First-principles data

Sn12Ge4Si (space group Fd-3m) | r2SCAN | total magnetic moment per atom: 0.00 μB per atom
K4Sc14S21 (space group Cm) | r2SCAN | total magnetic moment per atom: 0.00 μB per atom
Y3SbO6 (space group I213) | HSE06 | total magnetic moment per atom: 0.00 μB per atom
Pt3GaSi4 (space group P63/mmc) | r2SCAN | total magnetic moment per atom: 0.00 μB per atom
K2CuSbSe4 (space group I-4) | HSE06 | total magnetic moment per atom: 0.00 μB per atom
Sc4SiS2 (space group Cmcm) | r2SCAN | total magnetic moment per atom: 0.00 μB per atom
Mg2TaRu (space group P4/nmm) | r2SCAN | total magnetic moment per atom: 0.00 μB per atom
NaRuO3 (space group Pn-3) | r2SCAN | total magnetic moment per atom: 0.00 μB per atom
LiLa3SiS7 (space group P63) | HSE06 | total magnetic moment per atom: 0.00 μB per atom
Mg2Ag3Ga (space group Cmmm) | r2SCAN | total magnetic moment per atom: 0.00 μB per atom
PdBi3 (space group I4/mmm) | LDA | total magnetic moment per atom: 0.00 μB per atom
Zn2Si3O8 (space group P4332) | r2SCAN | total magnetic moment per atom: 0.00 μB per atom
Mg6Se5S (space group C2/m) | r2SCAN | total magnetic moment per atom: 0.00 μB per atom
Ba2MgH6 (space group R-3m) | r²SCAN+rVV10 | total magnetic moment per atom: 0.00 μB per atom
Rb8Hg4AlVSi2Te16 (space group P-42m) | r²SCAN+rVV10 | total magnetic moment per atom: 0.00 μB per atom
TiNb15Co16Ge12Si4 (space group R3m) | r2SCAN | total magnetic moment per atom: 0.00 μB per atom
Li3Ga4SbTe6 (space group R3) | r2SCAN | total magnetic moment per atom: 0.00 μB per atom
CaPdO3 (space group Pnma) | r2SCAN | total magnetic moment per atom: 0.00 μB per atom
Hf4C3O (space group Pm-3m) | PBEsol | total magnetic moment per atom: 0.00 μB per atom
Mg2SiS2O6F8 (space group C2/m) | r²SCAN+rVV10 | total magnetic moment per atom: 0.00 μB per atom
Na2Ba5Mg3H18 (space group R-3) | r2SCAN | total magnetic moment per atom: 0.00 μB per atom
Y2CTe (space group P63/mmc) | r²SCAN+rVV10 | total magnetic moment per atom: 0.00 μB per atom
MgHfGe3O9 (space group R-3) | r²SCANh | total magnetic moment per atom: 0.00 μB per atom
Ba4Fe3Cr(SO4)8 (space group P1) | r²SCAN+U | total magnetic moment per atom: 0.00 μB per atom